Simulation summary

(0001) facet of wurtzite-type ZnO bearing 5.6 bridging hydroxyl (OH) groups per square nanometer, reaction MoF6 → MoF5* + F*, cell footprint 1.08 nm²
functional: r2SCAN+rVV10
remark: other bonds change too; the polar slab has an unscreened field
Mo–O separation at the saddle point for the bond that forms: 1.72 angstrom
F–Zn separation at the saddle point for the bond that forms: 2.08 angstrom
d$_{TS}$(Mo–F) of the bond cleaved in the reaction: 2.85 angstrom
minimum possible magnitude of the transition state's imaginary frequency: 83 cm^-1

OH-covered m-HfO$_{2}$($\bar{1}$11) (terminal hydroxyls: 2.3 nm⁻², bridging hydroxyls: 2.3 nm⁻²), reaction MoOCl4 → MoOCl3* + Cl*, cell footprint 1.31 nm²
functional: r2SCAN+rVV10
remark: other bonds change too
Mo–O separation at the saddle point for the bond that forms: 1.85 angstrom
Cl–Hf separation at the saddle point for the bond that forms: 2.52 angstrom
d$_{TS}$(Mo–Cl) of the bond cleaved in the reaction: 2.90 angstrom
minimum possible magnitude of the transition state's imaginary frequency: 50 cm^-1

1 ML H(fcc)/Ru(0001), reaction MoOCl4 → MoCl4* + O*, cell footprint 1.01 nm²
functional: r2SCAN+rVV10
d$_{TS}$(Mo–O) of the bond cleaved in the reaction: 2.90 angstrom
minimum possible magnitude of the transition state's imaginary frequency: 34 cm^-1